Zr<sub>3</sub>VCN [Imm2, No. 44] / MACE-MPA-0 (machine-learned potential) / ΔE<sub>f</sub>: -0.78 eV/atom
HfTaV [Imma, No. 74] / HSE06 / ΔE<sub>f</sub>: 0.11 eV/atom
Hf2CP [P63/mmc] / r²SCAN-L / ΔE<sub>f</sub>: -1.22 eV/atom
RbNaAuAs [Ama2, No. 40] / r²SCAN / ΔE<sub>f</sub>: -0.54 eV/atom
WNbGeSi<sub>3</sub> [Cm, No. 8] / PET-OMAD-S (machine-learned potential) / ΔE<sub>f</sub>: -0.43 eV/atom
HfNbCN [P4/mmm, No. 123] / PBEsol / ΔE<sub>f</sub>: -1.28 eV/atom
Rb2AgCl7 [I4/mmm] / r²SCAN / ΔE<sub>f</sub>: -1.12 eV/atom
SrOF [C2/m, No. 12] / r²SCAN / ΔE<sub>f</sub>: -3.16 eV/atom